According to r2SCAN+rVV10//rev-vdW-DF2, SiHCl3 adsorbate on Ni-terminated δ-Ni2Si(100) (lattice axes b < a < c) (remark: the same calculation in rev-vdW-DF2 missed its lab check on binding energies; some starts fell apart, so it may be short-lived) has a Gibbs adsorption energy within the harmonic approximation at 200 °C and 10 Pa of -0.57 eV, a Gibbs adsorption energy within the harmonic approximation at 300 °C and 10 Pa of -0.32 eV and a Gibbs adsorption energy within the harmonic approximation at 400 °C and 10 Pa of -0.07 eV.
According to r2SCAN+rVV10, a regular Ge-Ge bond near the nitrided GeO2/Ge(001) interface (1.1 Å into the Ge from interface 2, total charge 0, reaction: Ge-Ge + H2 → Ge-H + H-Ge) (remark: one path at one site in one model; not checked against measurements) has a formation energy of the initial state from the neutral site and gas-phase H2 of 0.18 eV, an energy of the transition state with respect to the neutral site plus free H2 of 2.72 eV and a ΔEFS vs. neutral site + H2(g) of 0.98 eV.
According to PBEsol, BaTiO3 (perovskite) ((001) film, -3% epitaxial strain, P4mm phase, pseudocubic a ≤ b, monodomain, at constant strain and T = 0 K) (remark: the same calculation in r2SCAN+rVV10 missed its lab check; the cell is polar, so this may be a frozen ferroelectric's response) has an effective dielectric constant perpendicular to the film plane over a ±1 MV/cm field range of 20.7, an induced polarization along the film normal at E = 1 MV/cm (stiffer bias polarity) of 1.74 μC/cm² and an energy density ∫E dP on charging to 1 MV/cm in the stiffer of the two out-of-plane directions of 0.87 J/cm³.
According to optB88-vdW//rev-vdW-DF2, SiH2CH3 on W(110) (remark: the same calculation in rev-vdW-DF2 missed its lab check) has an E_f [CH4(g)/SiH4(g)/H2(g) reference] of -2.04 eV.
At the r2SCAN+rVV10 level, the reaction [C5H7O2]* + MoCl5 → Cl* + [C5H7O2]MoCl4* at a full inhibitor layer of acetylacetone (enol) (bound by Hacac → C5H7O2* + ½ H2; 3.4 per nm²) on bare (100) face of TiN (1.78 nm² surface unit cell) (remark: not checked against measurements; other bonds change too) shows a ΔE_rxn (separated reactants → adsorbed products) of -1.49 eV.
According to PBE0-D3(BJ)//ωB97X-D3(BJ), the reaction LaCl2(NCO)(g) + e⁻ → LaCl2⁺(g) + NCO⁻(g) + e⁻ (remark: not checked against measurements) has a thermodynamic energy threshold E_thr at 0 K of 7.68 eV.
At the scalar-relativistic r2SCAN level, a pair of neutral S and Mo atoms in vacuum (unrestricted formalism, lowest electronic state obtained) shows a Nα − Nβ at R = 0.2 Å of 2, a Nα − Nβ at R = 0.25 Å of 2, a Nα − Nβ at R = 0.3 Å of 2, a Nα − Nβ at R = 0.35 Å of 4, a Nα − Nβ at R = 0.4 Å of 0.00 and a Nα − Nβ at R = 0.45 Å of 0.00.
According to rev-vdW-DF2, Si-terminated IrSi(011) with one Ir atom 0.6 Å below the surface replaced by Al (b < a < c setting, Al relaxes off-site) (remark: this method missed its lab check on pure metals) has a substitutional energy of Al at the Ir site (μ_Al and μ_Ir from the pure solids) of 0.30 eV.
According to transition-state theory on r2SCAN+rVV10, the reaction CoCp(CO)2 → Co(C5H5)(CO)* + CO* (CoCp(CO)2 = dicarbonyl(cyclopentadienyl)cobalt) at a full inhibitor layer of butanethiol (bound by BuSH → C4H9S* + ½ H2; 5.7 per nm²) on bare Ru(0001) slab (supercell area 1.57 nm², p_gas = 10 Pa) (remark: not checked against measurements; a spectator ligand has slipped on or left its metal; the inhibitors move aside, over an unknown barrier; the top may be a constrained point on the way into the layer; with estimated vibrations) has a log10 A (s⁻¹), reaction from the adsorbed state, 250 °C of 11.6 and a log10 of the surface reaction rate constant relative to the adsorbed state, k in s⁻¹, T = 250 °C of -12.1.
At the PBEsol ΔSCF on r2SCAN+rVV10 geometries level, an O atom (bonded to C, and to Si and Ti of the surface) of intact adsorbed EtCOOH on clean C54-TiSi2(001) (surface coverage 0.64 nm⁻²) (remark: not checked against measurements; the thin slab distorts; the surface is metastable, as it has a lower form; a bond of the surface opens) shows a core-level O 1s binding-energy shift (relative to O bonded to C in gaseous EtCOOH, after adding the adsorbate-free surface's work function) of -2.09 eV.
According to HSE06, Fe on Si's site in α-quartz SiO2 in P3221 (charge -2, spin 2, about C2 symmetry, nucleus: Si with 4 O at 1.56 to 1.65 Å, 3.11 Å from the atom with the most spin, mean of 2 alike) has a site spin magnetisation (Voronoi-cell integration) of 0.008 electrons, a net s-electron spin within the atom's projector augmented-wave sphere of 0.002 electrons, a p-orbital spin population in the atom's PAW sphere of 0.003 electrons and an atomic d spin population ρd (PAW sphere) of 0.003 electrons.
According to r2SCAN, interstitial molybdenum (Mo_i) in 3C-silicon carbide (remark: the spin is unsure; a lower state may be missing) has a number of unpaired electrons per defect of charge +4 of 0.0, a number of unpaired electrons per defect of charge +3 of 1, a number of unpaired electrons per defect of charge +1 of 1, a number of unpaired electrons per defect of charge 0 of 0.0, a m_loc(Mo), q = +3, PAW-sphere projection of 0.61 μ_B and a m_loc(Mo), q = +1, PAW-sphere projection of 0.61 μ_B.